Task: estimate the r2SCAN + spin-orbit coupling + Boltzmann transport with a constant mean free path result for Heusler Ru2NbAl (r2SCAN structure) (remark: the same calculation in r2SCAN missed its lab check; its Fermi surface is small, so slight doping could change this greatly; it has a gap, or nearly one, in some functional, so may be no metal).
Answer: ordinary RH (295 K, B → 0) -19.9 ×10⁻¹⁰ m³/C

Q: What does LAK + Boltzmann transport with a constant relaxation time give for TaMo2B2 (tantalum molybdenum boride) in P4/mbm (r2SCAN structure) (remark: the same calculation in r2SCAN missed its lab check on Hall coefficients for a constant mean free path)?
A: The ordinary low-field Hall coefficient RH for B ∥ a at 295 K (negative for electrons) is -2.90 ×10⁻¹⁰ m³/C, the low-field ordinary RH (295 K, H ∥ c) is -4.02 ×10⁻¹⁰ m³/C and the orientation-averaged normal Hall coefficient at 295 K (low field, negative for n-type conduction) is -3.28 ×10⁻¹⁰ m³/C.

Task: estimate the LAK + Boltzmann transport with a constant relaxation time result for YAu2Si2 (yttrium gold silicide) in I4/mmm (r2SCAN structure) (remark: the same calculation in r2SCAN missed its lab check on Hall coefficients for a constant mean free path).
Answer: ordinary low-field Hall coefficient RH for B ∥ a at 295 K (negative for electrons) 1.92 ×10⁻¹⁰ m³/C, low-field ordinary RH (295 K, H ∥ c) 0.575 ×10⁻¹⁰ m³/C and orientation-averaged normal Hall coefficient at 295 K (low field, negative for n-type conduction) 1.47 ×10⁻¹⁰ m³/C

Q: What does HSE06 + Boltzmann transport with a constant mean free path give for RbHg2 intermetallic in Imma (r2SCAN structure, axes a < b < c) (remark: the same calculation in r2SCAN missed its lab check)?
A: The ordinary low-field Hall coefficient RH for B ∥ a at 295 K (negative for electrons) is -1.58 ×10⁻¹⁰ m³/C, the ordinary low-field Hall coefficient RH for B ∥ b at 295 K (negative for electrons) is -4.07 ×10⁻¹⁰ m³/C, the low-field ordinary RH (295 K, H ∥ c) is -0.520 ×10⁻¹⁰ m³/C and the orientation-averaged normal Hall coefficient at 295 K (low field, negative for n-type conduction) is -2.06 ×10⁻¹⁰ m³/C.

Q: What does LAK + Boltzmann transport with a constant mean free path give for YNb6Sn6 intermetallic in P6/mmm (r2SCAN structure) (remark: the same calculation in r2SCAN missed its lab check)?
A: The ordinary low-field Hall coefficient RH for B ∥ a at 295 K (negative for electrons) is 3.83 ×10⁻¹⁰ m³/C, the low-field ordinary RH (295 K, H ∥ c) is 28.9 ×10⁻¹⁰ m³/C and the orientation-averaged normal Hall coefficient at 295 K (low field, negative for n-type conduction) is 12.2 ×10⁻¹⁰ m³/C.

Q: What does r2SCAN + spin-orbit coupling + Boltzmann transport with a constant mean free path give for LuRh intermetallic in Pm-3m (r2SCAN structure) (remark: the same calculation in r2SCAN missed its lab check; the mean Hall coefficient's sign depends on the scattering that is assumed)?
A: The ordinary RH (295 K, B → 0) is 0.332 ×10⁻¹⁰ m³/C.

Task: estimate the HSE06 + Boltzmann transport with a constant mean free path result for hafnium indium carbide MAX phase (r2SCAN structure) (remark: the same calculation in r2SCAN missed its lab check; the mean Hall coefficient's sign depends on the scattering that is assumed; so anisotropic that a polycrystal's value can lie far from the mean).
Answer: ordinary low-field Hall coefficient RH for B ∥ a at 295 K (negative for electrons) -0.283 ×10⁻¹⁰ m³/C, low-field ordinary RH (295 K, H ∥ c) 3.53 ×10⁻¹⁰ m³/C and orientation-averaged normal Hall coefficient at 295 K (low field, negative for n-type conduction) 0.988 ×10⁻¹⁰ m³/C

Task: estimate the r2SCAN + spin-orbit coupling + Boltzmann transport with a constant relaxation time result for ScOsGe in P-62m (r2SCAN structure) (remark: the same calculation in r2SCAN missed its lab check on Hall coefficients for a constant mean free path; a component's sign depends on the scattering that is assumed; may not be converged; so anisotropic that a polycrystal's value can lie far from the mean; numerically unsure, as it hardly conducts in one direction).
Answer: ordinary low-field Hall coefficient RH for B ∥ a at 295 K (negative for electrons) 9.26 ×10⁻¹⁰ m³/C, low-field ordinary RH (295 K, H ∥ c) 60.5 ×10⁻¹⁰ m³/C and orientation-averaged normal Hall coefficient at 295 K (low field, negative for n-type conduction) 26.3 ×10⁻¹⁰ m³/C

Task: estimate the HSE06 + Boltzmann transport with a constant relaxation time result for TaPtTe5 in Cmcm (r2SCAN structure, axes a < b < c) (remark: the same calculation in r2SCAN missed its lab check on Hall coefficients for a constant mean free path; without dispersion, so weakly bound layers or chains may lie too far apart; so anisotropic that a polycrystal's value can lie far from the mean; numerically unsure, as it hardly conducts in one direction).
Answer: ordinary low-field Hall coefficient RH for B ∥ a at 295 K (negative for electrons) 29.6 ×10⁻¹⁰ m³/C, ordinary low-field Hall coefficient RH for B ∥ b at 295 K (negative for electrons) 3.53 ×10⁻¹⁰ m³/C, low-field ordinary RH (295 K, H ∥ c) 0.074 ×10⁻¹⁰ m³/C and orientation-averaged normal Hall coefficient at 295 K (low field, negative for n-type conduction) 11.1 ×10⁻¹⁰ m³/C

Task: estimate the r2SCAN + Boltzmann transport with a constant relaxation time result for LiSr2Ge3 (lithium strontium germanide) in Fddd (r2SCAN structure, axes a < b < c) (remark: this method missed its lab check on Hall coefficients for a constant mean free path; its Fermi surface is small, so slight doping could change this greatly; so anisotropic that a polycrystal's value can lie far from the mean).
Answer: ordinary low-field Hall coefficient RH for B ∥ a at 295 K (negative for electrons) 114 ×10⁻¹⁰ m³/C, ordinary low-field Hall coefficient RH for B ∥ b at 295 K (negative for electrons) 83.1 ×10⁻¹⁰ m³/C, low-field ordinary RH (295 K, H ∥ c) -134 ×10⁻¹⁰ m³/C and orientation-averaged normal Hall coefficient at 295 K (low field, negative for n-type conduction) 21.3 ×10⁻¹⁰ m³/C

Task: estimate the r2SCAN + Boltzmann transport with electron-phonon scattering result for hcp strontium in P6_3/mmc (remark: this method missed its lab check on Hall coefficients for a constant mean free path).
Answer: ordinary low-field Hall coefficient RH for B ∥ a at 295 K (negative for electrons) 2.63 ×10⁻¹⁰ m³/C, low-field ordinary RH (295 K, H ∥ c) 3.60 ×10⁻¹⁰ m³/C, orientation-averaged normal Hall coefficient at 295 K (low field, negative for n-type conduction) 2.95 ×10⁻¹⁰ m³/C and phonon-limited Hall mobility at 295 K from direction-averaged transport coefficients 26 cm2/V·s

Q: What does HSE06 + Boltzmann transport with a constant relaxation time give for V2P in Pnma (r2SCAN structure, axes b < a < c) (remark: the same calculation in r2SCAN missed its lab check on Hall coefficients for a constant mean free path)?
A: The ordinary low-field Hall coefficient RH for B ∥ a at 295 K (negative for electrons) is -1.47 ×10⁻¹⁰ m³/C, the ordinary low-field Hall coefficient RH for B ∥ b at 295 K (negative for electrons) is -3.46 ×10⁻¹⁰ m³/C, the low-field ordinary RH (295 K, H ∥ c) is -2.27 ×10⁻¹⁰ m³/C and the orientation-averaged normal Hall coefficient at 295 K (low field, negative for n-type conduction) is -2.40 ×10⁻¹⁰ m³/C.

Task: estimate the r2SCAN + spin-orbit coupling + Boltzmann transport with a constant mean free path result for CaPd2Si2 (calcium palladium silicide) in I4/mmm (r2SCAN structure) (remark: the same calculation in r2SCAN missed its lab check; a component's sign depends on the scattering that is assumed).
Answer: ordinary low-field Hall coefficient RH for B ∥ a at 295 K (negative for electrons) 0.430 ×10⁻¹⁰ m³/C, low-field ordinary RH (295 K, H ∥ c) 0.534 ×10⁻¹⁰ m³/C and orientation-averaged normal Hall coefficient at 295 K (low field, negative for n-type conduction) 0.465 ×10⁻¹⁰ m³/C

Q: What does HSE06 + Boltzmann transport with a constant mean free path give for B2 LaAg (r2SCAN structure) (remark: the same calculation in r2SCAN missed its lab check; the lattice has imaginary phonons at 295 K in one or more functionals)?
A: The ordinary RH (295 K, B → 0) is 1.70 ×10⁻¹⁰ m³/C.

Q: What does r2SCAN + spin-orbit coupling + Boltzmann transport with a constant relaxation time give for Ni3Sn intermetallic in Pmmn (r2SCAN structure, axes a < c < b) (remark: the same calculation in r2SCAN missed its lab check on Hall coefficients for a constant mean free path; the mean Hall coefficient's sign depends on the scattering that is assumed)?
A: The ordinary low-field Hall coefficient RH for B ∥ a at 295 K (negative for electrons) is 0.171 ×10⁻¹⁰ m³/C, the ordinary low-field Hall coefficient RH for B ∥ b at 295 K (negative for electrons) is -0.167 ×10⁻¹⁰ m³/C, the low-field ordinary RH (295 K, H ∥ c) is 0.671 ×10⁻¹⁰ m³/C and the orientation-averaged normal Hall coefficient at 295 K (low field, negative for n-type conduction) is 0.225 ×10⁻¹⁰ m³/C.

Task: estimate the r2SCAN + spin-orbit coupling + Boltzmann transport with a constant relaxation time result for LuNiC2 (lutetium nickel carbide) in Amm2 (r2SCAN structure, axes a < b < c) (remark: the same calculation in r2SCAN missed its lab check on Hall coefficients for a constant mean free path; the lattice has imaginary phonons at 295 K in one or more functionals; a component's sign depends on the scattering that is assumed; so anisotropic that a polycrystal's value can lie far from the mean).
Answer: ordinary low-field Hall coefficient RH for B ∥ a at 295 K (negative for electrons) 36.4 ×10⁻¹⁰ m³/C, ordinary low-field Hall coefficient RH for B ∥ b at 295 K (negative for electrons) 0.178 ×10⁻¹⁰ m³/C, low-field ordinary RH (295 K, H ∥ c) 1.12 ×10⁻¹⁰ m³/C and orientation-averaged normal Hall coefficient at 295 K (low field, negative for n-type conduction) 12.6 ×10⁻¹⁰ m³/C